First-principles data

r2SCAN+rVV10 predicts that MoReS2Te2 (Imm2) (+2.4% biaxial strain in the (001) plane, other dimensions held) has a D(E) averaged from about 0.4 eV below to about 0.4 eV above E_F of 0.432 states/eV per atom. PBE+D3(BJ) gives VSnS4 (vanadium tin sulfide) (P2/m) (+1.5% biaxial strain in the (100) plane, other dimensions held) (remark: not the ground state) a D(E) averaged from about 0.4 eV below to about 0.4 eV above E_F of 0.537 states/eV per atom, a largest single-site spin moment (m_max) of 0.808 Bohr magnetons, an elastic strain energy of 4.625 meV per atom and a half-trace of the in-plane stress tensor (compression negative) of 2.368 GPa. r²SCAN gives RhCo intermetallic (P-6m2) a D(E) averaged from about 0.4 eV below to about 0.4 eV above E_F of 1.006 states/eV per atom, a near-E_F spin polarization of -30.60 % and a largest single-site spin moment (m_max) of 2.006 Bohr magnetons. GGA-PBEsol predicts that SrInGe (Pnma) (+3% uniaxial strain along [100]) has a D(E) averaged from about 0.4 eV below to about 0.4 eV above E_F of 0.357 states/eV per atom, an elastic strain energy of 4.864 meV per atom and an applied uniaxial stress (σ > 0 for tension) of 2.054 GPa. r²SCAN gives Ti2CrMoAl12 intermetallic (P4/mmm) (+2.25% uniaxial strain along [100]) a D(E) averaged from about 0.4 eV below to about 0.4 eV above E_F of 0.325 states/eV per atom, a near-E_F spin polarization of -13.21 % and a largest single-site spin moment (m_max) of 2.722 Bohr magnetons. r2SCAN+rVV10 predicts that HfZrTi2Cr8 intermetallic (P3m1) has a D(E) averaged from about 0.4 eV below to about 0.4 eV above E_F of 0.743 states/eV per atom. r²SCAN predicts that HfZrTiN3 (hafnium zirconium titanium nitride) (P3m1) (-0.8% biaxial strain in the (0001) plane) has a D(E) averaged from about 0.4 eV below to about 0.4 eV above E_F of 0.339 states/eV per atom, an elastic strain energy of 2.454 meV per atom and a half-trace of the in-plane stress tensor (compression negative) of -4.271 GPa. PBE+D3(BJ) gives GeSSe (P21/m) a D(E) averaged from about 0.4 eV below to about 0.4 eV above E_F of 0.188 states/eV per atom.